reaction CH₃C(C)NCCHN* → CH₃C(C)NC* + HCN* on the Al/Co termination of CoAl(110) precovered by I at 2.2 per nm², supercell area of 0.91 nm² by harmonic transition-state theory on r2SCAN+rVV10//rev-vdW-DF2 (remark: the same calculation in rev-vdW-DF2 missed its lab check on clean surfaces' barriers; the barrier may be too high, as the path starts above the reactants' lowest state; the energy of spin polarization is rev-vdW-DF2's; the program warned about an electronic state; the slab's lower magnetic state isn't used) => log10(k_f/s⁻¹) at 200 °C -1.3, log10(k_f/s⁻¹) at 300 °C 1.5, log10(k_f/s⁻¹) at 400 °C 3.4
interstitial H at the interfaces of SiO₂ on both polar surfaces of GaN, 1.6 Å into the amorphous SiO2 from interface 1, the Ga face, (0001), of GaN against SiO2, bonded to 1 O at charge +1, bonded to 1 Ga at charge -1 by hybrid DFT (HSE06) (remark: one site in one model; the H stays a proton, with its electrons on the stack's own atoms) => spin-only total magnetic moment of the supercell, charge state 0 1 μ_B, shortest bond distance from the H atom, to a neighbouring O, charge state 0 0.988 Å, intrinsic atomic orbital charge, H atom, q = 0 0.43 e, largest local magnetic moment by Hirshfeld analysis, on Ga, charge state 0 0.52 μ_B
aqueous deprotonation reaction [Cr(C₂H₆O₇P₂)(H₂O)₄]⁺ → [Cr(C₂H₅O₇P₂)(H₂O)₄] + H⁺, ligand, in any protonation state: 1-hydroxyethane-1,1-diphosphonate by ωB97M-V/C-PCM//B3LYP-D4 with no outer waters and a literature proton hydration energy (remark: the same calculation in ωB97M-V/SMD missed its lab check) => pKa value at 25 °C -2.5
θ-Al2O3 (C2/m), vacancy of O, on the O site with 3 Al neighbours at a mean 1.83 Å, net spin 0 μB at charge +2 and 1 μB at charge +1 by DFT (r2SCAN) (remark: one charge is never the lowest (negative U); one vibration describes it poorly; from an extrapolated curve; such barriers missed their lab check, and real ones can be far lower) => classical electron capture barrier at charge +2 from the configuration coordinate diagram 0.24 eV
amorphous In-Ga-Zn oxide (In:Ga:Zn = 1:2:1), O vacancy holding one H (charge 0; as H on metal; the missing O was bonded to 1 In, 2 Ga and 1 Zn; nearest metals Ga at 1.8 Å, In at 1.9 Å, Zn at 2.6 Å, Ga at 2.6 Å and In at 3.6 Å) by HSE06 on r2SCAN geometries (remark: not checked against measurements; a learned potential made the glass; this form is never the stable one in HSE06) => second-moment width √M_2 of the full In, Ga and H ESR hyperfine envelope 138.2 mT, rms width of the whole ESR spectrum from In, Ga and H hyperfine coupling with the dominant nucleus omitted 67.9 mT, spin participation ratio (as a fraction of a cell of about 170 atoms) 0.043
MgZn₃Se₄ (P-43m), interstitial Al atom (Alᵢ), chemically ordered alloy by DD-RSH-CAM => d_min(Al–Se), q = +3 2.38 Å, d_min(Al–Se), q = -1 2.41 Å
4H-SiC, B–Be complex (BC–BeSi), 4H polytype, charge 0, spin 1/2, on the hexagonal site of Si and the quasi-cubic site of C, about Cs symmetry, nucleus: C with 4 Si at 1.89 to 1.90 Å, 2.95 Å from the atom with the most spin, mean of 2 alike by r2SCAN on HSE06 geometries (remark: this charge is never the stable one; probably depends on the cell's size; in a test radical the isotropic part was over 25% off the all-electron value) => ¹³C Fermi contact term a 5.86 MHz, dipolar ¹³C hyperfine coupling constant T (A∥ = a_iso + 2T) 3.31 MHz
loss of Cl⁻ from MgCl(NiPr₂) on gas-phase electron attachment to leave neutral Mg(NiPr₂) by ωB97M-V//ωB97X-D3(BJ) (remark: not checked against measurements) => 0 K thermochemical limit for the reaction 1.45 eV
amorphous InGaZnO_x (In/Ga/Zn molar ratio 3/1/2), Ga atom (bonded to 4 O; 3.58 Å from the defect) at an O vacancy with one H 2.0 Å away (charge -1; as H on metal; the missing O was bonded to 3 In; the metals nearest to the vacant site are In at 1.7 Å, In at 1.7 Å, In at 2.2 Å, Ga at 3.6 Å and Ga at 3.6 Å) by DFT (r2SCAN) (remark: not checked against measurements; a learned potential made the glass; metals trap two of the electrons, and in HSE06 such forms are almost never as stable as charge +1; without the cell's charged background, about 0.2 eV higher per unit of positive charge; with the core hole its sign may differ) => initial-state Ga 1s binding energy relative to the average for gallium in the defect-free film -0.05 eV, initial-state Ga 1s core-level shift (CLS) from the same atom's binding energy in the pristine structure 0.00 eV
near-interface As dangling bond in Al₂O₃/In₀.₅Ga₀.₅As(110) with two As-Ga back bonds and one As-In back bond, 1.1 Å into the In0.5Ga0.5As from interface 2, the lower (110) face of In0.5Ga0.5As against Al2O3, total charge -1, reaction: As-H + H in a bond of the channel → bare As + H2 by HSE06 + transition-state theory with a kT/h prefactor (remark: one path at one site in one model; the bonds that change differ from those named; the products have a lower arrangement; not checked against measurements) => base-10 logarithm of the reverse rate constant (s⁻¹) including zero-point energy at 125 °C -5.1, base-10 logarithm of the reverse rate constant (s⁻¹) including zero-point energy at 400 °C 2.5
substitutional P on an In site near the Al₂O₃/InP(001) interface with In-terminated InP, 8.6 Å into the InP from interface 2, the lower cation-terminated (001) face of InP against Al2O3, at a site bonded to 4 P, Fermi level at the VBM of InP, against black P and tetragonal In by DFT (r2SCAN) (remark: one site in one model; not checked against measurements) => E^f (q = +2) 1.37 eV, E^f (q = +1) 1.99 eV, E^f (q = 0) 2.80 eV, E^f (q = -1) 4.19 eV
wurtzite AlN, Ca–Ga complex (CaAl–GaAl), charge 0, spin 1/2, about C1 symmetry, nucleus: Al with 4 N at 1.86 to 1.93 Å, 1.93 Å from the atom with the most spin by hybrid DFT (HSE06) => ²⁷Al nuclear quadrupole coupling constant (NQCC) 9.03 MHz, nuclear quadrupole coupling asymmetry η 0.22, integrated spin magnetization in the atom's Voronoi volume -0.001 electrons, N_s↑ − N_s↓ in the atom's PAW sphere -0.003 electrons, spin-up minus spin-down p occupation in the atom's PAW sphere -0.005 electrons, d-orbital spin population in the atom's PAW sphere 0.003 electrons
α-cristobalite SiO2(101) with 4.9 single silanols per nm², reaction O-Si(OH)(OEt)2* + H2O → O-Si(OH)2(OEt)* + EtOH (co-reactant's ligand exchange; following O-H* + Si(OEt)4 → O-Si(OEt)3* + EtOH and then O-Si(OEt)3* + H2O → O-Si(OH)(OEt)2* + EtOH; the grafted Si is bonded to one O of the surface), 1.63 nm² cell by transition-state theory on HSE06-D3(BJ)//r2SCAN+rVV10 with a ωB97M-V cluster correction (remark: r2SCAN+rVV10 missed its lab check on barriers; a higher saddle may lie on the way) => log10(k/s⁻¹) from the adsorbed state at 300 °C 0.4, log10(k/s⁻¹) from the adsorbed state at 400 °C 2.1
a-InGaO (In:Ga = 1:5), Ga atom (bonded to 5 O; to 4 O without the defect; 3.28 Å from the defect) at an O vacancy (charge +2; the missing O was bonded to 3 Ga; nearest metals Ga at 1.7 Å, Ga at 2.1 Å, Ga at 2.2 Å, Ga at 2.5 Å and Ga at 3.3 Å) by DFT (r2SCAN) (remark: not checked against measurements; a learned potential made the glass; without the cell's charged background, about 0.2 eV higher per unit of positive charge; with the core hole its sign may differ) => initial-state Ga 1s binding energy relative to the average for gallium in the defect-free film -0.13 eV, initial-state Ga 1s core-level shift (CLS) from the same atom's binding energy in the pristine structure 0.01 eV
GaN (P6₃mc), N knock-on, wurtzite, PKA bonded to 4 Ga, 192-atom supercell at 0 K, recoil direction [0.19 0.81 -1 0.17], 14° from the direction to a bonded neighbor, impact parameter 0.5 Å with the Ga atom 1.9 Å ahead by r2SCAN molecular dynamics => max. KE of any other atom (E_PKA = 11.9 eV) 3.7 eV, max. KE of any other atom (E_PKA = 14.3 eV) 4.5 eV, max. KE of any other atom (E_PKA = 17.2 eV) 5.6 eV, max. KE of any other atom (E_PKA = 18.8 eV) 6.1 eV, max. KE of any other atom (E_PKA = 20.6 eV) 6.8 eV
the reaction Ni(tmeda)Cl2* + SiI3* → Ni(tmeda)Cl* + SiClI3* on Ni/Si-terminated NiSi(010) (axes b < a < c), tmeda: tetramethylethylenediamine by harmonic transition-state theory on r2SCAN+rVV10//rev-vdW-DF2 (remark: the same calculation in rev-vdW-DF2 missed its lab check on barriers; an adsorbate has partly split; the surface itself rearranges; a reactant or product has no intact minimum; further bonds break past the saddle) => 200 °C forward rate constant per site at unit coverages, log10(k/s⁻¹) 9.4, 300 °C forward rate constant per site at unit coverages, log10(k/s⁻¹) 9.9, 400 °C forward rate constant per site at unit coverages, log10(k/s⁻¹) 10.2
reaction Zr(N(CH3)2)3(Cp)* → Zr(cyclo[CCHCHCHCH])(N(CH3)2)3* + H* on Al-terminated D023-ZrAl3(110) by harmonic transition-state theory on optB88-vdW//rev-vdW-DF2 (remark: the same calculation in rev-vdW-DF2 missed its lab check on barriers) => log10(k_f/s⁻¹) at 200 °C 3.8, log10(k_f/s⁻¹) at 300 °C 5.5, log10(k_f/s⁻¹) at 400 °C 6.7, 300 °C reverse rate constant per site at unit coverages, log10(k/s⁻¹) -0.5, log10 of the reactive sticking probability at 300 °C -1.5
wurtzite ZnO with S on 8.33% of the anion sites, stress-free, Zn48O44S4 cell by r2SCAN+rVV10 (remark: this method missed its lab check) => ε_∞,⊥ 4.50, ε_zz^∞ (z ∥ c) 4.65
RuTi (Pm-3m), Cl diffusing interstitially by r2SCAN+rVV10 + harmonic transition-state theory on rescaled r2SCAN geometries and vibrations (remark: not checked against measurements; most of the impurity would be trapped at vacancies, so a measured diffusivity would be lower) => log10 of the diffusion coefficient in m²/s at 100 °C -23.7, log10 of the diffusion coefficient in m²/s at 400 °C -16.0, log10 of the diffusion coefficient in m²/s at 800 °C -12.4, diffusion E_a (local Arrhenius slope, 400 °C) 1.29 eV, common logarithm of the diffusion frequency factor D₀ in m²/s at 400 °C -6.3
B1 MgO, B–Ti complex (BMg–TiMg), lowest-energy configuration for each charge state by DFT (r2SCAN) (remark: not checked against measurements) => relaxation volume of the defect with charge +3, electron chemical potential at the VBM 7.1 Å³, V_rel (q = +3, E_F = CBM) 36.5 Å³, minimum dE_f/dε over defect orientations for biaxial tensile strain in the (001) plane, q = +3, E_F at the VBM -113 meV/%, maximum dE_f/dε over defect orientations for biaxial tensile strain in the (001) plane, q = +3, E_F at the VBM -81 meV/%, strain derivative of the defect formation energy for uniaxial stress along [110] (tensile strain positive), charge state +3, E_F at the VBM, minimum over defect orientations -75 meV/%, max. dE_f/dε over orientations (uniaxial stress ∥ [110], tensile ε > 0, q = +3, E_F = E_VBM) -9 meV/%
amorphous InGaZnO_x (In/Ga/Zn molar ratio 1/3/6), In atom (with a share of the trapped electrons; neighbours O at 2.06, 2.13 and 2.15 Å; nearest metal In at 2.84 Å; 3.14 Å from the defect) at interstitial H (charge -1; as a hydroxyl; nearest metals Zn at 2.5 Å, Zn at 2.6 Å, In at 2.7 Å, In at 2.8 Å and In at 3.1 Å) by LAK on r2SCAN geometries (remark: such values missed their lab check, which had only other elements; a learned potential made the glass; metals trap two of the electrons, and in HSE06 such forms are almost never as stable as charge +1) => QCC C_Q for In-115 326 MHz, asymmetry parameter of the nuclear quadrupole interaction 0.19
amorphous InGaZnO_x (In/Ga/Zn molar ratio 1/4/1), O atom (bonded to 3 Ga at 1.83 to 2.02 Å), defect-free quenched configuration #8 by LAK on r2SCAN geometries (remark: such values missed their lab check; a learned potential made the glass) => electric quadrupole coupling constant C_Q of the O-17 nucleus 4.71 MHz
ZrN (Fm-3m), He migration by the interstitial mechanism by PBEsol + harmonic transition-state theory on rescaled r2SCAN geometries and vibrations (remark: not checked against measurements; most of the impurity would be trapped at vacancies, so a measured diffusivity would be lower) => log10 of the diffusion coefficient in m²/s at 100 °C -20.5, log10 of the diffusion coefficient in m²/s at 400 °C -14.1, log10 of the diffusion coefficient in m²/s at 800 °C -11.2, diffusion E_a (local Arrhenius slope, 400 °C) 1.06 eV, common logarithm of the diffusion frequency factor D₀ in m²/s at 400 °C -6.2
an O vacancy in amorphous In-Ga-Zn oxide (In:Ga:Zn = 4:2:3), 168-atom sample no. 6 by HISS + transition-state theory with r2SCAN prefactors (remark: a learned potential made the glass; not checked against measurements; corrected for the glass's own relaxation) => lg(D_0 / cm² s⁻¹), charge state +2, Arrhenius fit over 100–400 °C -0.8